{"compound": "W4Te2Se3S3", "space_group": "R3m", "method": "r2SCAN+rVV10", "shear modulus μ [GPa]": 34, "modulus of elasticity [GPa]": 82}
{"compound": "YC", "space_group": "C2/m", "method": "r²SCAN", "shear modulus μ [GPa]": 23, "modulus of elasticity [GPa]": 61}
{"compound": "Sc7S8", "space_group": "Fm-3m", "method": "r²SCAN", "shear modulus μ [GPa]": 63, "modulus of elasticity [GPa]": 155}
{"compound": "ZrSeS", "space_group": "P3m1", "method": "r2SCAN+rVV10", "shear modulus μ [GPa]": 24, "modulus of elasticity [GPa]": 60}
{"compound": "RbBa2Zr2N4F", "space_group": "I4/mmm", "method": "r²SCAN", "shear modulus μ [GPa]": 28, "modulus of elasticity [GPa]": 75}
{"compound": "AsTe2", "space_group": "#14", "method": "r2SCAN+rVV10", "shear modulus μ [GPa]": 12, "modulus of elasticity [GPa]": 29}
{"compound": "As2Co2NiO8", "space_group": "#14", "method": "r2SCAN+U", "shear modulus μ [GPa]": 46, "modulus of elasticity [GPa]": 119}
{"compound": "Hf3O12SiTi2", "space_group": "#88", "method": "r²SCAN", "shear modulus μ [GPa]": 40, "modulus of elasticity [GPa]": 112}
{"compound": "Cd4SeTe3", "space_group": "#215", "method": "r2SCAN+rVV10", "shear modulus μ [GPa]": 14, "modulus of elasticity [GPa]": 37}
{"compound": "HfMg2N6Zr3", "space_group": "#2", "method": "r²SCAN", "shear modulus μ [GPa]": 172, "modulus of elasticity [GPa]": 413}
{"compound": "BeGeTi", "space_group": "#194", "method": "PBEsol", "shear modulus μ [GPa]": 100, "modulus of elasticity [GPa]": 241}
{"compound": "GaKTe2", "space_group": "#140", "method": "r²SCAN", "shear modulus μ [GPa]": 13, "modulus of elasticity [GPa]": 33}
{"compound": "O3ZnZr", "space_group": "#167", "method": "r2SCAN+rVV10", "shear modulus μ [GPa]": 81, "modulus of elasticity [GPa]": 214}
{"compound": "N2TaTi", "space_group": "#123", "method": "r²SCAN", "shear modulus μ [GPa]": 176, "modulus of elasticity [GPa]": 448}
{"compound": "Br3Sc", "space_group": "#167", "method": "r²SCAN", "shear modulus μ [GPa]": 20, "modulus of elasticity [GPa]": 47}
{"compound": "LuMo2O6", "space_group": "#33", "method": "r2SCAN+U", "shear modulus μ [GPa]": 82, "modulus of elasticity [GPa]": 215}
{"compound": "Mn2O6Pt", "space_group": "#162", "method": "r2SCAN+U", "shear modulus μ [GPa]": 140, "modulus of elasticity [GPa]": 353}
{"compound": "NiO8Pd3", "space_group": "#164", "method": "r²SCAN", "shear modulus μ [GPa]": 41, "modulus of elasticity [GPa]": 100}
{"compound": "MnNiZn", "space_group": "Cmcm", "method": "r²SCAN", "shear modulus μ [GPa]": 41, "modulus of elasticity [GPa]": 113}
{"compound": "Sc2NbB5", "space_group": "Cmcm", "method": "r²SCAN", "shear modulus μ [GPa]": 209, "modulus of elasticity [GPa]": 476}
{"compound": "Si2As2Te5", "space_group": "P-3m1", "method": "r2SCAN+D4", "shear modulus μ [GPa]": 26, "modulus of elasticity [GPa]": 64}
{"compound": "In2IrLi", "space_group": "#225", "method": "r2SCAN+rVV10", "shear modulus μ [GPa]": 44, "modulus of elasticity [GPa]": 118}
{"compound": "Ag3FeMn2", "space_group": "#129", "method": "r²SCAN", "shear modulus μ [GPa]": 32, "modulus of elasticity [GPa]": 87}
{"compound": "MnBe2As2", "space_group": "P-3m1", "method": "r²SCAN", "shear modulus μ [GPa]": 47.8, "modulus of elasticity [GPa]": 121}